O6Sn3W [P-1, No. 2] by HSE06 hybrid DFT -> net moment 0.00 μB/atom
SnV16Si7O56 [R-3] by r2SCAN meta-GGA -> net moment 0.00 μB/atom
Al12Ca [I4/mmm, No. 139] by r2SCAN meta-GGA -> net moment 0.00 μB/atom
Ca2Ga2O5 [Ima2, No. 46] by HSE06 hybrid DFT -> net moment 0.00 μB/atom
Ra4Sb4Se11 [Pnnm, No. 58] by r2SCAN+rVV10 -> net moment 0.00 μB/atom
La4Sn3 [I-43d, No. 220] by r2SCAN+rVV10 -> net moment 0.00 μB/atom
Th5GeSe4 [I4/m] by r2SCAN meta-GGA -> net moment 0.00 μB/atom
LaMg4Ag2 [P42/mnm] by r2SCAN+rVV10 -> net moment 0.00 μB/atom
CrVMoO7 [P-1] by r2SCANh -> net moment 0.00 μB/atom
PaSbO5 [C2/c] by r2SCAN meta-GGA -> net moment 0.00 μB/atom
S16Te7Ti [R-3m, No. 166] by HSE06+D3 -> net moment 0.00 μB/atom
AsTe [Fm-3m, No. 225] by r2SCANh -> net moment 0.00 μB/atom
HSe2V [P63/mmc, No. 194] by r2SCAN+rVV10 -> net moment 0.00 μB/atom
ScMoGe [P-62m] by r2SCAN meta-GGA (remark: the magnetic order is undecided) -> net moment 0.26 μB/atom
Al6PdSr [P4/mmm, No. 123] by r2SCAN meta-GGA -> net moment 0.00 μB/atom
SbTbTe3 [R3m, No. 160] by r2SCAN+rVV10 (remark: 4f moments left out) -> net moment 0.00 μB/atom
rock-salt InSe [Fm-3m, No. 225] by r2SCAN meta-GGA -> net moment 0.00 μB/atom
Ag2GeS2Se [Cmc21, No. 36] by HSE06+D3 -> net moment 0.00 μB/atom
Be4Ni5Zn [P4/mmm, No. 123] by r2SCAN meta-GGA -> net moment 0.00 μB/atom
IrMnY [Pnma, No. 62] by r2SCAN+rVV10 -> net moment 0.00 μB/atom
BiNbO4 [Pnna] by r2SCAN+rVV10 -> net moment 0.00 μB/atom
NbO6SbTi [P-1, No. 2] by r2SCANh -> net moment 0.00 μB/atom
Pd2Tc [Immm, No. 71] by r2SCAN meta-GGA -> net moment 0.00 μB/atom
Co5Sc6 [Immm, No. 71] by r2SCAN meta-GGA -> net moment 0.00 μB/atom
Ge2Nb3 [P4/mbm, No. 127] by GGA-PBEsol -> net moment 0.00 μB/atom
Sr5Ta4O15 [P-3m1] by r2SCAN meta-GGA -> net moment 0.00 μB/atom
Cu2Li5Si2 [P-3m1, No. 164] by r2SCAN meta-GGA -> net moment 0.00 μB/atom
MgN4Ti3 [I4/mmm, No. 139] by r2SCAN+rVV10 -> net moment 0.00 μB/atom
SrAl2Se4 [Cccm] by r2SCAN meta-GGA -> net moment 0.00 μB/atom
BaGdO3 [R-3c, No. 167] by r2SCAN+rVV10 -> net moment 1.20 μB/atom
YAl15As16S48 [Cm] by optB86b-vdW -> net moment 0.00 μB/atom
diamond cubic Si [Fd-3m] by HSE06 hybrid DFT -> net moment 0.00 μB/atom